According to vdW-DF3-opt2, a neutral scandium vacancy (9-fold site) in tetragonal Sc$_2$Zr$_2$BiAs in I4mm (30-atom host supercell) has an electronic density of states near the Fermi level (within about 0.4 eV) of 0.851 states/eV per atom.
At the HSE06 level, an yttrium-for-calcium substitution (site 2 of 2) in orthorhombic CaPd$_3$Si$_2$ in Imm2 (substitution level 1/6) shows an electronic density of states near the Fermi level (within about 0.4 eV) of 0.303 states/eV per atom.
According to GGA-PBEsol, Re substituting for Mg in AlB2-type MgB2 in P6/mmm (1 in 24) has an electronic density of states near the Fermi level (within about 0.4 eV) of 0.225 states/eV per atom.
At the HSE12s level, a silver-for-platinum substitution in Cu3Au-type PtCu$_3$ (substitution level 1/8) shows an electronic density of states near the Fermi level (within about 0.4 eV) of 0.201 states/eV per atom.
According to HSE06, rhombohedral Mg$_2$Pt$_3$Ga$_2$ in R$\bar{3}$m has an electronic density of states near the Fermi level (within about 0.4 eV) of 0.191 states/eV per atom.
According to HSE06, an aluminum-for-copper substitution (site 2 of 2) in enargite-type Cu$_3$SbS$_4$ (substitution level 1/12) has an electronic density of states near the Fermi level (within about 0.4 eV) of 0.108 states/eV per atom.
According to BEEF-vdW, orthorhombic Hf$_3$VN in Cmcm has an electronic density of states near the Fermi level (within about 0.4 eV) of 1.059 states/eV per atom.
At the r2SCAN+SOC level, a neutral ruthenium vacancy (site 3 of 4) in tetragonal TaRu$_2$RhAl$_2$ in P4mm (48-atom host supercell) shows an electronic density of states near the Fermi level (within about 0.4 eV) of 0.507 states/eV per atom.
According to HSE06, a neutral sodium vacancy in tetragonal NaPoSe$_2$ in I4$_1$/amd (32-atom host supercell) has an electronic density of states near the Fermi level (within about 0.4 eV) of 0.163 states/eV per atom.
According to HISS, a neutral lanthanum vacancy in tetragonal La$_2$Ni$_3$P$_4$ in P$\bar{4}$m2 (36-atom host supercell) has an electronic density of states near the Fermi level (within about 0.4 eV) of 0.316 states/eV per atom.
According to r²SCAN, orthorhombic MnPt$_2$Ni$_5$ in Pmmm has an electronic density of states near the Fermi level (within about 0.4 eV) of 0.885 states/eV per atom, a degree of spin polarisation around E$_F$ of -60.05 % and a highest spin magnetic moment among all atomic sites of 3.849 Bohr magnetons.
According to r²SCAN, Ru substituting for Mn in Heusler MnCo2Si in Fm-3m (1 in 8) has an electronic density of states near the Fermi level (within about 0.4 eV) of 0.268 states/eV per atom, a degree of spin polarisation around E$_F$ of 88.32 %, a M$_{tot}$ per cell of 41 Bohr magnetons and a highest spin magnetic moment among all atomic sites of 3.236 Bohr magnetons.
At the HISS level, Pt3Au2Cu2 in P-1 shows an electronic density of states near the Fermi level (within about 0.4 eV) of 0.346 states/eV per atom.
According to rev-vdW-DF2, tetragonal Sc$_5$ZrAu$_4$ in P4/mmm has an electronic density of states near the Fermi level (within about 0.4 eV) of 0.967 states/eV per atom.
At the r2SCAN+D3(BJ) level, a tantalum-for-hafnium substitution (site 3 of 3) in triclinic Hf$_5$Ti$_2$C$_7$ in P$\bar{1}$ (substitution level 1/10) shows an electronic density of states near the Fermi level (within about 0.4 eV) of 0.144 states/eV per atom.
According to r²SCAN, a neutral iridium vacancy in orthorhombic MoIrSi in Pnma (24-atom host supercell) has an electronic density of states near the Fermi level (within about 0.4 eV) of 0.658 states/eV per atom.
At the HSE06 level, a neutral oxygen interstitial defect in L21 ZrAu$_2$In (32-atom host supercell) shows an electronic density of states near the Fermi level (within about 0.4 eV) of 0.293 states/eV per atom.
At the HSE06 level, an indium-for-titanium substitution in AlB2-type TiB$_2$ (substitution level 1/8) shows an electronic density of states near the Fermi level (within about 0.4 eV) of 0.114 states/eV per atom.
At the HSE06 level, orthorhombic V$_{11}$Co in Immm shows an electronic density of states near the Fermi level (within about 0.4 eV) of 0.944 states/eV per atom.
According to rev-vdW-DF2, orthorhombic Ca$_4$Cu$_3$Al in Pmm2 has an electronic density of states near the Fermi level (within about 0.4 eV) of 0.658 states/eV per atom.
At the SG4 level, a neutral gold vacancy (site 3 of 5) in orthorhombic TaAu$_5$ in Amm2 (36-atom host supercell) shows an electronic density of states near the Fermi level (within about 0.4 eV) of 0.511 states/eV per atom.
According to HSE06+D3(BJ), TaNb3Se8 in P-3m1 has an electronic density of states near the Fermi level (within about 0.4 eV) of 0.422 states/eV per atom and a formation energy referenced to the P$\bar{3}$m1 phases of TaSe$_2$ and NbSe$_2$ of -1.216 meV per atom.
At the MS0 level, Lu substituting for Mn in L12 MnNi3 in Pm-3m (1 in 8) shows an electronic density of states near the Fermi level (within about 0.4 eV) of 0.519 states/eV per atom, a degree of spin polarisation around E$_F$ of -11.35 %, a M$_{tot}$ per cell of 39.97 Bohr magnetons and a highest spin magnetic moment among all atomic sites of 3.624 Bohr magnetons.
According to HSE06, a gallium-for-silicon substitution in tetragonal GdRu$_2$Si$_2$ in I4/mmm (with 25% gallium) has an electronic density of states near the Fermi level (within about 0.4 eV) of 0.315 states/eV per atom, a degree of spin polarisation around E$_F$ of 12.15 %, a M$_{tot}$ per cell of 14.79 Bohr magnetons and a highest spin magnetic moment among all atomic sites of 7.208 Bohr magnetons.
According to PBEsol+SOC, orthorhombic Ti$_4$Fe$_2$As$_3$ in Amm2 has an electronic density of states near the Fermi level (within about 0.4 eV) of 0.829 states/eV per atom, a highest spin magnetic moment among all atomic sites of 1.447 Bohr magnetons and a magnitude of the largest atomic orbital magnetic moment of 0.047 Bohr magnetons.
At the LDA level, an antimony-for-tin substitution (site 1 of 2) in tetragonal CdSn$_3$Te$_4$ in P4/mmm (substitution level 1/12) (remark: doubtful) shows an electronic density of states near the Fermi level (within about 0.4 eV) of 0.214 states/eV per atom.
At the GGA-PBEsol level, SrAuSi in P3m1 shows an electronic density of states near the Fermi level (within about 0.4 eV) of 0.552 states/eV per atom.
At the HSE06 level, La2InGe2 in P4/mbm shows an electronic density of states near the Fermi level (within about 0.4 eV) of 0.382 states/eV per atom.
According to GGA-PBEsol, a platinum-for-iron substitution in tetragonal Be$_{12}$Fe in I4/mmm (substitution level 1/4) has an electronic density of states near the Fermi level (within about 0.4 eV) of 0.179 states/eV per atom.
According to SG4, trigonal NbTi$_2$Si$_2$C$_5$ in P3m1 has an electronic density of states near the Fermi level (within about 0.4 eV) of 0.315 states/eV per atom.
According to BLYP, a neutral molybdenum antisite on the tungsten site in trigonal WMoRu$_6$ in P$\bar{3}$m1 (48-atom host supercell) has an electronic density of states near the Fermi level (within about 0.4 eV) of 1.010 states/eV per atom.
According to vdW-DF2, an indium-for-tin substitution in cubic Ti$_3$Sn in Pm$\bar{3}$m (substitution level 1/8) has an electronic density of states near the Fermi level (within about 0.4 eV) of 1.636 states/eV per atom.